[vdW-DF] Co4PtNi (P-6m2): net magnetic moment = 1.29 μB/atom
[PBEsol] BaTi2InO6 (Cm), using the BaTi2AlO6 cell parameters: net magnetic moment = 0.07 μB/atom
[optB88-vdW+SOC] CoNi2Ga (P4/mmm): net magnetic moment = 0.45 μB/atom
[r2SCAN] Mn5Fe2Ni7 (P4/mmm), +3.6% (001) biaxial strain: net magnetic moment = 2.25 μB/atom
[PBEsol] FeCo4AgGa2 (P4/mmm): net magnetic moment = 0.76 μB/atom
[r2SCAN] Eu4Sb2O (I4/mmm), +1.6% (001) biaxial strain: net magnetic moment = 4.00 μB/atom
[PBEsol] SrCuF6 (R-3m) (remark: doubtful): net magnetic moment = 0.12 μB/atom
[PBEsol] Mg3VO4 (Cmmm): net magnetic moment = 0.00 μB/atom
[LDA] W3VS8 (P-6m2): net magnetic moment = 0.00 μB/atom
[r2SCAN] MnFe3Co2Ni2 (Amm2), at 10 GPa: net magnetic moment = 1.96 μB/atom
[r2SCAN] Mn3Co5Ni2 (P3m1), using the Mn3Co5Pd2 cell parameters (remark: doubtful): net magnetic moment = 2.07 μB/atom
[rVV10] C2H4N2NiO4 (P21/c) (remark: not the ground state): net magnetic moment = 0.15 μB/atom
[PBEsol] Ba2SrRuSe6 (R-3): net magnetic moment = 0.21 μB/atom
[MN15-L] CsIrF6 (R-3m), +1.5% axial strain in the [0001] direction: net magnetic moment = 0.25 μB/atom
[mBEEF] Sc2Co3Ir3B4 (P6/mmm), +3.38% shear, axes [1-100] and [0001]: net magnetic moment = 0.13 μB/atom
[LDA] Co2AuSn (P4/mmm), +2% (100) biaxial strain: net magnetic moment = 0.29 μB/atom